LuYAg2 in Fm-3m, no. 225 | r²SCAN | cell volume per atom: 23.0 Å³/atom
Tl2PtAs2S6 in P-3 | rev-vdW-DF2 | cell volume per atom: 23.9 Å³/atom
KCu2Ge in R-3m, no. 166 | r²SCAN | E_form: -0.06 eV atom⁻¹
YPt3H4 in P63/mmc, no. 194 | r²SCAN | cell volume per atom: 10.6 Å³/atom
SbClF2 in Cm, no. 8 | HSE06+D3 | calculated band gap: 5.56 eV
Rb2Y2W3O13 in C2/c, no. 15, gap: HSE06, wavelength: 589, thickness: 500 | r²SCAN with independent particles and HSE06's gap | absorption coefficient at 589 nm: 0.00 per μm
Ba2LaTaO6 in R-3 | r²SCAN | m_e*: 0.93 mₑ
Co2NiBe3 in Cmcm, no. 63 | r²SCAN | E_form: -0.30 eV atom⁻¹